Computed values

[the learned potential PET-OMATPES, at its own relaxed structure and not DFT's] Co2Ga2Ge (P3m1): volume V after geometry optimisation with a machine-learned force field = 13.32 Å³ per atom, MLFF-predicted E_form after MLFF relaxation = -0.173 eV/atom, machine-learned force field energy above the hull of competing phases at MLFF-optimised geometries = 10 meV per atom